Calculated properties

PBEsol gives a neutral Rb vacancy in Rb₃CsH₄ (Pm3̄m) (32-atom cell, from the pure elements) an E_form of 2.64 eV.